formula, symmetry, system, theory, remark, result
β-Ga2O3, -, "Os replacing Ga, on the Ga site with 6 O neighbours at a mean 2.00 Å, net spin 3 μB at charge +2 and 2 μB at charge +1", HISS, -, "total mass-weighted distortion ΔQ (+2/+1) 1.53 amu^½ Å; largest atom displacement on changing charge state, +2/+1 0.10 Å"
monoclinic ZrO2, No. 14, "Tc replacing Zr, net spin 1 μB at charge +2 and 2 μB at charge +1", r²SCAN, -, "total mass-weighted distortion ΔQ (+2/+1) 1.81 amu^½ Å; largest atom displacement on changing charge state, +2/+1 0.10 Å"
hexagonal GaN, -, "complex formed by Be replacing Ga and Ca replacing Ga, net spin 1 μB at charge -1 and 0 μB at charge -2", DD-r2SCAN, the pair isn't bound at some charges, "total mass-weighted distortion ΔQ (-1/-2) 1.73 amu^½ Å; largest atom displacement on changing charge state, -1/-2 0.13 Å"
interstitial O near the interface of SiO2 on 4H-SiC(11-20), -, "0.8 Å into the amorphous SiO2 from interface 1, bonded to 2 Si at charge +1, bonded to 2 Si at charge -2", HSE06, one site in one model; its rebonding leaves an atom further out short of a bond; the defect moves or rebonds away from this site; its depth differs with its charge; this method missed its lab check; includes rebonding, mass-weighted distortion ΔQ (0/-1) 12.2 amu^½ Å
wurtzite AlN, P63mc, "Cl on N's site, net spin 0 μB at charge 0 and 1 μB at charge -1", DD-r2SCAN, -, "total mass-weighted distortion ΔQ (0/-1) 1.45 amu^½ Å; largest atom displacement on changing charge state, 0/-1 0.15 Å"
4H-SiC, -, "complex formed by Al replacing Si and F at an interstitial site, on the hexagonal site of Si, net spin 0 μB at charge 0 and 1 μB at charge -1, in a metastable form at charge 0", HISS, one charge is never the lowest (negative U), "total mass-weighted distortion ΔQ (0/-1) 7.61 amu^½ Å; largest atom displacement on changing charge state, 0/-1 1.61 Å"
an O vacancy near the interface of Al2O3 on In-terminated InP(001), -, "3.5 Å into the amorphous Al2O3 from interface 1, the upper cation-terminated (001) face of InP against Al2O3, at a site bonded to 3 Al", HSE06, one site in one model; one charge is only metastable; includes a wider rearrangement of the stack; a lower structure may be missing; this method missed its lab check; includes rebonding, mass-weighted distortion ΔQ (+2/0) 18.1 amu^½ Å
bixbyite Y2O3, -, "Hf replacing Y, on the Y site with 6 O neighbours at a mean 2.28 Å, net spin 1 μB at charge 0 and 0 μB at charge -1, in a metastable form at charge 0", HSE06, -, "total mass-weighted distortion ΔQ (0/-1) 4.64 amu^½ Å; largest atom displacement on changing charge state, 0/-1 0.35 Å"
ordered Hf0.5Zr0.5O2, No. 7, "complex formed by Si replacing Hf and an O vacancy defect, on the O site with 2 Hf + 1 Zr neighbours at a mean 2.11 Å, net spin 0 μB at charge +2 and 1 μB at charge +1", r²SCAN, one charge is never the lowest (negative U), "total mass-weighted distortion ΔQ (+2/+1) 3.47 amu^½ Å; largest atom displacement on changing charge state, +2/+1 0.22 Å"
zinc-blende GaAs, F-43m, "interstitial Rh, net spin 1 μB at charge 0 and 0 μB at charge -1", HSE06, -, "total mass-weighted distortion ΔQ (0/-1) 8.24 amu^½ Å; largest atom displacement on changing charge state, 0/-1 0.73 Å"
sapphire (Al2O3), -, "Sc replacing Al, net spin 0 μB at charge 0 and 1 μB at charge -1", HSE06, -, "total mass-weighted distortion ΔQ (0/-1) 1.05 amu^½ Å; largest atom displacement on changing charge state, 0/-1 0.09 Å"
CuAu-I ordered In0.5Ga0.5As, No. 115, "Ti replacing Ga, net spin 0 μB at charge +1 and 1 μB at charge 0", DD-r2SCAN, -, "total mass-weighted distortion ΔQ (+1/0) 1.57 amu^½ Å; largest atom displacement on changing charge state, +1/0 0.06 Å"
c-Si, -, "complex formed by Sn at a substitutional site and Te at a substitutional site, net spin 0 μB at charge +2 and 1 μB at charge +1", DD-r2SCAN, -, "total mass-weighted distortion ΔQ (+2/+1) 0.99 amu^½ Å; largest atom displacement on changing charge state, +2/+1 0.05 Å"
C, Fd-3m, "Ir on C's site, net spin 0 μB at charge +1 and 1 μB at charge 0", HISS, -, "total mass-weighted distortion ΔQ (+1/0) 1.80 amu^½ Å; largest atom displacement on changing charge state, +1/0 0.13 Å"
polar orthorhombic HfO2, No. 29, "In replacing Hf, net spin 1 μB at charge -2 and 0 μB at charge -3", r²SCAN, one charge is never the lowest (negative U); the same atoms are lower as another defect, "total mass-weighted distortion ΔQ (-2/-3) 6.24 amu^½ Å; largest atom displacement on changing charge state, -2/-3 0.60 Å"
InGaZnO4 (indium gallium zinc oxide), No. 10, "complex formed by Li replacing Zn and N replacing O, with its cations ordered, on the O site with 2 Ga + 2 Zn neighbours at a mean 2.03 Å, net spin 1 μB at charge +3 and 2 μB at charge +2, in a metastable form at charge +3", HISS, it has rearranged away from the named sites; one charge is never the lowest (negative U), "total mass-weighted distortion ΔQ (+3/+2) 3.16 amu^½ Å; largest atom displacement on changing charge state, +3/+2 0.24 Å"
beta-Si3N4, -, "complex formed by Ti replacing Si and a N vacancy defect, on the N site with 3 Si neighbours at a mean 1.74 Å, net spin 1 μB at charge -2 and 2 μB at charge -3", HISS, the spin is unsure, "total mass-weighted distortion ΔQ (-2/-3) 1.11 amu^½ Å; largest atom displacement on changing charge state, -2/-3 0.10 Å"
anatase TiO2, No. 141, "vanadium replacing Ti, net spin 1 μB at charge 0 and 2 μB at charge -1", HISS, -, "total mass-weighted distortion ΔQ (0/-1) 1.53 amu^½ Å; largest atom displacement on changing charge state, 0/-1 0.12 Å"
periclase (MgO), -, "Ni replacing Mg, net spin 0 μB at charge +2 and 1 μB at charge +1", HISS, -, "total mass-weighted distortion ΔQ (+2/+1) 1.60 amu^½ Å; largest atom displacement on changing charge state, +2/+1 0.23 Å"
V_O near the Al2O3/Si(001) interface, -, "0.5 Å into the amorphous Al2O3 from interface 2, the lower (001) face of Si against Al2O3, at a site bonded to 1 Al + 1 Si", HSE06, one site in one model; one charge is only metastable; includes a wider rearrangement of the stack; not converged with the cell's size; a lower structure may be missing; this method missed its lab check; includes rebonding, mass-weighted distortion ΔQ (+2/0) 19.5 amu^½ Å
Ga on Si's site near the interface of amorphous SiO2 on amorphous InGaZnO4, -, "5.7 Å into the amorphous SiO2 from interface 2, at a site bonded to 4 O", HSE06, one site in one model; a metastable level; involves a charge at which the stack's own anions bond to each other; this method missed its lab check; includes rebonding, mass-weighted distortion ΔQ (+1/0) 14.6 amu^½ Å
alpha-quartz SiO2, -, "complex formed by P replacing Si and H at an interstitial site, net spin 0 μB at charge +2 and 1 μB at charge +1", HISS, it has rearranged away from the named sites; one charge is never the lowest (negative U); the pair isn't bound at some charges, "total mass-weighted distortion ΔQ (+2/+1) 7.27 amu^½ Å; largest atom displacement on changing charge state, +2/+1 1.04 Å"
near-interfacial arsenic vacancy in the Al2O3/In0.5Ga0.5As(110) system, -, "9.1 Å into the In0.5Ga0.5As from interface 2, the lower (110) face of In0.5Ga0.5As against Al2O3, at a site bonded to 2 Ga + 2 In", HSE06, one site in one model; one charge is only metastable; the defect moves or rebonds away from this site; this method missed its lab check; includes rebonding, mass-weighted distortion ΔQ (-2/-3) 5.6 amu^½ Å
hexagonal La2O3, -, "Ti replacing La, net spin 0 μB at charge -1 and 1 μB at charge -2", r²SCAN, the spin is unsure, "total mass-weighted distortion ΔQ (-1/-2) 2.67 amu^½ Å; largest atom displacement on changing charge state, -1/-2 0.34 Å"